Calculated properties

Within EAM (force field), FePtNi2 (P2/m) is found to have a volume of 12 Å3/atom.
Within PBE, TiMoN2 (P3m1) (-1% biaxial strain in the (0001) plane) is found to have an εzz (z normal to the (0001) plane) of 0.494 %.
Measurements on unstrained Fe0.5Ni0.5 (alloy, Fm-3m) find an ordered moment of 2.6 μB (for Fe, neutron diffraction and magnetometry). Within r2SCAN, L10 FeNi (P4/mmm) (+1% biaxial strain in the (001) plane) is found to have a density of electronic states g(E) within roughly 0.2 eV on either side of the Fermi level of 0.593 states/eV per atom, an average Fermi velocity of 5.137 10⁵ m/s, a spin polarization around the Fermi energy of -52.32 % and a largest single-site spin moment (m_max) of 2.862 μ_B.
aluminum tantalate (Pnc2) was studied in PBE+rVV10L, where its calculated direct band gap equals 3.905 eV.
Within PBE+U, CaCoC2O6 (R-3) is found to have a formation energy of -2.2 eV atom⁻¹.
Within GLLB-SC, scandium silver bromide (ScAgBr4) (P2/m) (remark: doubtful) is found to have an electron effective mass of 1.53 mₑ.
As2Ga3P (P3m1) was studied in PW91, where its calculated energy band gap equals 0.8 eV.
ordered Ge0.6Si0.4 (R3m) was studied in PBE, where its volume equals 22 Å3/atom.
Within r2SCAN, barium strontium oxide (BaSr2O3) (P-3m1) is found to have a formation energy of -2.9 eV atom⁻¹.
Experimentally, ZnSe (F-43m) has a Debye temperature of 276 K. zinc selenide (P6222) was studied in PBE+D3(BJ), where its θD from the mean sound velocity equals 291.8 K.
In experiments on InP (F-43m), the Debye temperature is 321 K. wurtzite InP (P63mc) was studied in PBEsol, where its θD from the mean sound velocity equals 292.1 K.
magnesium zirconium titanium sulfide (Mg2ZrTiS6) (R3) was studied in HSEsol, where its calculated direct band gap equals 2.280 eV.